{"compound": "Zn2InPSe2", "space_group": "Imm2", "method": "r²SCAN+rVV10", "V/N [Å^3/atom]": 23.5}
{"compound": "NaCaGa3P4", "space_group": "Pmm2", "method": "DFT-r2SCAN", "V/N [Å^3/atom]": 20.6}